Computed values

DD-PBE0 gives SnGeSeTe (P2_1/m) (under uniaxial strain of +2% in the [010] direction) (remark: doubtful: the step to a band edge, which was taken from another method's bands, may not hold here) a calculated Eg of 0.63 eV.